First-principles data

When C replacing As (CAs) in CuAu-I ordered In0.5Ga0.5As (modeled as an ordered alloy) is calculated with HSE06 (remark: shallow levels aren't counted), the only stable charge is -1 e.